When BiYO<sub>2</sub>Te (space group I4mm) (under uniaxial strain of +1.6% in the [100] direction) is calculated with HSE06@PBE, the calculated VBM–CBM gap is 1.40 eV.
We ran LAK on SnGe6Si (space group Cm) (+1.5% biaxial strain in the (001) plane) and found that its calculated VBM–CBM gap is 0.00 eV.